{"formula": "amorphous InGaZnO4 with 6.9 OH per nm²", "case": "band of the bend of OH bonded to two Zn (the lower in wavenumber of 2 such; one mode per cell) at the reacting site after the step O-H* + O-AlMe2* → (O)2AlMe* + CH4 (earlier: AlMe3 monomer binds at O-H and loses Me as CH4), 1.2 nm² cell", "xc": "DFT-PBEsol", "remark": "not checked against measurements; one small patch, and a learned potential made the glass; another conformer than in r2SCAN+rVV10; the product may have lower forms; rough, from few k-points", "IR intensity per cell summed over both in-plane directions [km/mol]": 160}
{"formula": "interstitial V in amorphous Ti₄₇N₃₃O₂₀", "case": "starting positions at the largest voids, after relaxation, mean over sites", "xc": "RPBE on r2SCAN geometries", "remark": "the same calculation in r2SCAN missed its lab check; a learned potential made the glass; single hops understate the barrier to diffusion", "min E_m (single hop) [eV]": 1.15}
{"formula": "RhAl", "sg": "Pm3̄m", "case": "interstitial phosphorus diffusion, P2 atmosphere at 1 bar, treated as a dilute solid solution with no compound precipitation", "xc": "r2SCAN+rVV10 + harmonic transition-state theory on rescaled r2SCAN geometries and vibrations", "remark": "not checked against measurements; the small cell strains the interstitial, raising its energy; the small cell strains the saddle, raising its energy", "common logarithm of the permeability coefficient in atoms per metre per second at 100 °C": -56.2, "common logarithm of the permeability coefficient in atoms per metre per second at 400 °C": -23.2, "common logarithm of the permeability coefficient in atoms per metre per second at 800 °C": -7.9}
{"formula": "interstitial O near the interface of amorphous HfO2 on amorphous InGaZnO4", "case": "1.6 Å into the amorphous InGaZnO4 from interface 1, bonded to 1 In + 1 O + 1 Zn at charge 0, bonded to 1 Hf + 1 In + 1 Zn at charge -2", "xc": "DFT-HSE06", "remark": "one site in one model; a metastable level; the glass itself may hold the carrier; this method missed its lab check", "defect level (0/-1) above E_V of a-InGaZnO₄ [eV]": 2.38, "trap depth below the conduction band of amorphous InGaZnO₄, 0/-1 transition [eV]": 0.25, "defect level (0/-1) above E_V of a-HfO₂ [eV]": 2.12, "trap depth below the conduction band of amorphous HfO₂, 0/-1 transition [eV]": 3.43}
{"formula": "α-Al₂O₃", "case": "Niᵢ defect, charge +1, spin 1/2, about Ci symmetry, nucleus: O with 4 Al at 1.87 to 2.04 Å and 1 Ni at 2.13 Å, 2.13 Å from the atom with the most spin, mean of 2 alike", "xc": "r2SCAN on HSE06 geometries", "remark": "in a test radical the isotropic part was over 25% off the all-electron value", "isotropic hyperfine parameter a for ¹⁷O [MHz]": 10.0, "¹⁷O dipolar hyperfine coupling T (A∥ = a_iso + 2T) [MHz]": -0.60}
{"formula": "fluorinated (111) surface of bixbyite In₂O₃ (10.1 F per nm²)", "case": "etch step *InF3 + HF(g) → *InF3-F + H (on 1 O) (HF splitting its H-F bond), at a site with one In that starts bonded to O at 2.09, O at 2.17, O at 2.29, F at 2.11, F at 2.16 and F at 2.24 Å, 1.78 nm² cell", "xc": "r2SCAN+rVV10", "remark": "a surface atom is also pulled from its site; the surface has many forms, and lower ones may exist", "shift in the cell's outward dipole moment in the adsorbed-product state, referenced to the surface before the step [e Å]": 0.08}
{"formula": "amorphous indium gallium oxide with an atomic In:Ga ratio of 1:5", "case": "Ga atom (bonded to 6 O; to 5 O without the defect; 2.67 Å from the defect) at interstitial H (charge -1; as a hydroxyl; nearest metals Ga at 2.3 Å, Ga at 2.7 Å, Ga at 2.7 Å, Ga at 2.7 Å and In at 2.8 Å)", "xc": "LAK on r2SCAN geometries", "remark": "such values missed their lab check; a learned potential made the glass; metals trap two of the electrons, and in HSE06 such forms are almost never as stable as charge +1; includes a lasting rearrangement of the glass", "⁷¹Ga QCC (C_Q) [MHz]": 24.9}
{"formula": "amorphous In-Ga-Zn-O (In:Ga:Zn = 1:4:1)", "case": "O atom (bonded to 3 Ga; 3.11 Å from the defect) at interstitial H (charge +1; as a hydroxyl; nearest metals Ga at 2.2 Å, Zn at 2.4 Å, Ga at 2.7 Å, In at 2.8 Å and In at 2.9 Å)", "xc": "LAK on r2SCAN geometries", "remark": "such values missed their lab check; a learned potential made the glass", "¹⁷O quadrupole coupling C_Q (eQV_zz/h) [MHz]": 5.63}
{"formula": "Ta_Si at the Σ11 (113)[11̄0] symmetric tilt grain boundary in CaF2-type NiSi₂", "case": "area per solute atom of 0.72 nm²", "xc": "RPBE", "remark": "not checked against measurements; the cut leaves faces that lie above the crystal's plain ones", "Rice-Wang change in work of separation per solute atom, solute at its most stable site on either fracture surface (negative if embrittling) [eV]": 1.22}
{"formula": "zircon-type HfSiO₄", "case": "Pdᵢ defect, chemical potentials referenced to the elemental phases", "xc": "r2SCAN with HSE06 band edges", "remark": "a lower state may be missing; not checked against measurements", "formation energy with the Fermi level at midgap [eV]": 5.58, "energetically most favorable charge state, Fermi level halfway between VBM and CBM [e]": 0.00}
{"formula": "OsAl", "sg": "Pm-3m", "case": "interstitial He, most stable site, He next to 2 Os and 4 Al, He taken from He gas", "xc": "RPBE on rescaled r2SCAN geometries", "remark": "not checked against measurements", "E_sol (no ZPE) [eV]": 4.99, "E_sol incl. r2SCAN ZPE [eV]": 5.08}
{"formula": "amorphous indium gallium oxide with an atomic In:Ga ratio of 1:2", "case": "O atom (bonded to 2 In and 1 Ga; 3.94 Å from the defect) at interstitial H (charge -1; as H on metal; nearest metals In at 1.9 Å, In at 2.0 Å, Ga at 3.2 Å, Ga at 3.2 Å and In at 3.5 Å)", "xc": "LAK on r2SCAN geometries", "remark": "such values missed their lab check; a learned potential made the glass; usually not the lowest form at this charge; includes a lasting rearrangement of the glass", "¹⁷O quadrupole coupling C_Q (eQV_zz/h) [MHz]": 5.24}
{"formula": "glassy HfAl₂O₅", "case": "one Ne atom, most stable site in a single supercell, center 2.37 Å from the nearest unperturbed host atom, shortest guest–host distance d(Ne–O) = 2.45 Å", "xc": "rev-vdW-DF2 on r2SCAN+rVV10 geometries", "remark": "not checked against measurements; a learned potential made the glass", "incorporation energy E_inc (free-gas reference, negative means bound) [eV]": 0.71}
{"formula": "Si(111):Cl (1 Cl on each outermost Si)", "case": "one impact of a neutral 25 eV Ar atom, normal incidence, impact parameter 1.72 Å to Cl (2.1 Å above the top) and 1.72 Å to Si (at the top), slab at 0 K, depths below the host's highest atom, negative above it", "xc": "r2SCAN molecular dynamics", "remark": "one trajectory, not a mean", "E_kin,proj(t = 40.6 fs) [eV]": 13.73, "E_kin,proj(t = 49.3 fs) [eV]": 7.10, "E_kin,proj(t = 53.8 fs) [eV]": 2.59, "E_kin,proj(t = 77.1 fs) [eV]": 1.21, "E_kin,proj(t = 120.6 fs) [eV]": 2.26, "E_kin,proj(t = 174.6 fs) [eV]": 2.58}
{"formula": "H_Cu defect 1.8 Å below the Cu(100) surface", "case": "H sitting off-center within the vacancy, E_f of the vacancy included", "xc": "RPBE on rescaled rev-vdW-DF2 geometries", "remark": "the same calculation in rev-vdW-DF2 missed its lab check on pure metals", "energy to substitute H for Cu, with H from ½ H₂(g) and Cu returned to Cu(s) [eV]": 0.62, "ΔE_seg (this site minus the equivalent site at 5.4 Å depth) [eV]": -0.66}
{"formula": "AlP (F-43m) with Si replacing 3.12% of the Al atoms (7.6×10²⁰ cm⁻³)", "case": "non-SOC calculation, ordered array of neutral impurities, host at its undoped r2SCAN lattice constants", "xc": "DFT-r2SCAN", "remark": "not checked against measurements", "ε_F − ε_c for the undoped host with a jellium background at matched electron concentration [eV]": 0.353}